Q: What does rev-vdW-DF2 give for CH2CH/Ru(10-11) (remark: this method missed its lab check)?
A: The ΔE_f [CH4(g)/H2(g) reference] is 1.10 eV.

Q: What does DD-PBE0 give for substitutional F at the O site in a-InGaZnO with In:Ga:Zn = 1:2:1 (site: O, original neighbors: Ga 1.95 Å, Ga 1.98 Å, Zn 2.03 Å, In 2.16 Å, Fermi level: CBM, reference states: ½F2 and ½O2) (remark: a learned potential made the glass; not checked against measurements; one site in one model; the ion has left its site, so it's more like an interstitial near a neutral vacancy)?
A: The energy required to form the defect in charge state -1 is 0.25 eV.

Task: estimate the r2SCAN+rVV10//rev-vdW-DF2 result for Mo(CO)/Mo(110) (remark: the same calculation in rev-vdW-DF2 missed its lab check).
Answer: formation energy referenced to solid Mo and gas-phase CH4, H2O and H2 1.91 eV

Task: estimate the HISS result for the O-site N dopant in low-density a-InGaZnO4 (4.75 g/cc) (parent site O, CN = 3: Ga 1.84 Å, In 2.04 Å, In 2.11 Å, Fermi level: CBM, references: ½N2, ½O2) (remark: a learned potential made the glass; not checked against measurements, and a related check on crystals missed; one site in one model).
Answer: energy required to form the defect in charge state +1 6.97 eV and energy required to form the defect in charge state -1 3.84 eV

Q: What does r2SCAN+rVV10//rev-vdW-DF2 give for CH3CH2C(O)CHCHCHCH/Rh(111) (remark: the same calculation in rev-vdW-DF2 missed its lab check; the slab's lower magnetic state isn't used)?
A: The formation energy E_f with respect to gaseous CH4, H2O and H2 is 5.86 eV.

Task: estimate the r2SCAN+rVV10//rev-vdW-DF2 result for AlClF adsorbed on Al-terminated RuAl(100) (remark: the same calculation in rev-vdW-DF2 missed its lab check).
Answer: formation energy referenced to solid Al and gas-phase HCl, HF and H2 -3.41 eV

Q: What does hybrid DFT (HSE06) give for O interstitial near the amorphous SiO2/amorphous InGaZnO4 interface (distance to interface 2 = 1.1 Å, in a-InGaZnO4, CN(In) = 3 at q = +2, CN(Ga) = 1 and CN(Zn) = 2 at q = -2, E_F - E_VBM(a-InGaZnO4) = 0, μ referenced to O2 molecules) (remark: one site in one model; the defect moves or rebonds away from this site; not checked against measurements)?
A: The formation energy of the +1 charge state is -0.33 eV and the formation energy of the 0 charge state is 0.85 eV.

Task: estimate the HSE06 (relaxed in HSE06) result for a molecule of N2 occupying an interstice in an amorphous oxide of In and Zn in the atomic ratio 2:1 (site-averaged next to voids, Fermi level at E_c, reference state: gaseous N2) (remark: a learned potential made the glass; not checked against measurements; without dispersion).
Answer: energy required to form the defect in charge state 0 1.53 eV

Q: What does RPBE//rev-vdW-DF2 give for H(ads) on Ir(111) predosed with O to 5.8 atoms per nm² (surface cell area 1.03 nm²) (remark: the same calculation in rev-vdW-DF2 missed its lab check on clean surfaces)?
A: The energy of formation from H2(g) is -0.35 eV and the change in adsorption energy relative to the clean surface (positive = weaker binding) is 0.03 eV.

Task: estimate the optB88-vdW//rev-vdW-DF2 result for H(ads) on CoSi2(111) (Si termination, SiCl precoverage 5.4 nm⁻²) (surface cell area 1.12 nm²) (remark: the same calculation in rev-vdW-DF2 missed its lab check on clean surfaces).
Answer: energy of formation from H2(g) -0.12 eV and change in adsorption energy relative to the clean surface (positive = weaker binding) 0.19 eV

Task: estimate the HISS result for oxygen interstitial defect in a-In-Ga-O, In/Ga = 1/5 (at a site where it rests at charge 0 as a peroxide ion, with O bonded to Ga at 1.88 Å, Ga at 1.96 Å, and O bonded to Ga at 1.87 Å, Fermi level at the conduction band minimum, against ½O2) (remark: a learned potential made the glass; not checked against measurements, and a related check on crystals missed; a single hole may be bound too weakly; one site in one model).
Answer: energy required to form the defect in charge state -1 0.01 eV

Q: What does rev-vdW-DF2 give for CH/Co(0001) (remark: this method missed its lab check)?
A: The ΔE_f [CH4(g)/H2(g) reference] is 1.01 eV.

Task: estimate the r2SCAN+rVV10//rev-vdW-DF2 result for SiF/C54-TiSi2(111) (Si-terminated, Si precoverage 17.6 nm⁻²) (surface cell area 1.36 nm²) (remark: the same calculation in rev-vdW-DF2 missed its lab check on clean surfaces; the surface itself rearranges; the layer rearranges into a lower form than its reference; the layer has a lower arrangement that the search missed; the search may have missed a lower arrangement of the layer).
Answer: formation energy E_f with respect to gaseous HF, SiH4 and H2 -1.65 eV

Task: estimate the r2SCAN+rVV10//rev-vdW-DF2 result for CH* on γ-TiAl(110) with Al termination (remark: the same calculation in rev-vdW-DF2 missed its lab check; the slab's lower magnetic state isn't used).
Answer: ΔE_f [CH4(g)/H2(g) reference] 0.75 eV

Q: What does r2SCAN+rVV10//rev-vdW-DF2 give for Ni(NO)/NiSi(111) with mixed Ni/Si termination (remark: the same calculation in rev-vdW-DF2 missed its lab check; some starts fell apart, so it may be short-lived)?
A: The formation energy referenced to solid Ni and gas-phase NH3, H2O and H2 is 1.85 eV.